Calculated properties

| Compound | Space group | Method | ΔE_f [eV atom⁻¹] |
|---|---|---|---|
| La3Pd8Sr | R3m, no. 160 | r2SCAN meta-GGA | -0.77 |
| Br8K2NaU | P2/m, no. 10 | r2SCAN+U | -1.60 |
| Cl5NaRb2Sr | Cmc21, no. 36 | r2SCAN+rVV10 | -2.44 |
| BiCl6MnTl | P-31c, no. 163 | r2SCAN+U+rVV10 | -1.31 |
| Ga3RhV12 | Pmmm, no. 47 | r2SCAN meta-GGA | -0.28 |
| Pd2PtSc4Zn | R-3m, no. 166 | r2SCAN meta-GGA | -0.90 |
| Co5O15Sr6 | C2, no. 5 | r2SCAN+U | -2.11 |
| Ra2Fe2O5 | P4/mmm | r2SCAN+U | -2.20 |
| ThCu2In | P63/mmc | r2SCAN meta-GGA | -0.31 |
| O5Ra4Rb | C2/m, no. 12 | r2SCAN meta-GGA | -2.21 |
| CoCuSc2 | P4/mmm, no. 123 | r2SCAN meta-GGA | -0.29 |
| PtCuZn3Sn2 | P63/mmc | r2SCAN meta-GGA | -0.23 |
| Mg2Pd3Sc3 | Immm, no. 71 | r2SCAN meta-GGA | -0.66 |
| dicesium lithium hexacyanochromate(III) | P21/c, no. 14 | r2SCAN meta-GGA | -0.25 |
| AgLa3Pt8 | R3m, no. 160 | r2SCAN meta-GGA | -1.01 |
| O4RbSrTa | P21/m, no. 11 | r2SCAN meta-GGA | -2.86 |